r2SCAN molecular dynamics predicts that one impact of a neutral 15 eV Ar atom on initially bare Si(100), with buckled dimers (p(2×2)), after adding 13.5 F per nm² (incident along the normal, aimed at a point 0.1 Å from the highest Si atom, on a line that passes 1.30 Å from F 0.8 Å above the top and 1.50 Å from F 0.6 Å above the top, slab at 0 K) (remark: the total energy wasn't well conserved; one trajectory, not a mean) has a maximum recoil energy of any Si target atom of 2.86 eV and a maximum recoil energy of any F target atom of 2.84 eV.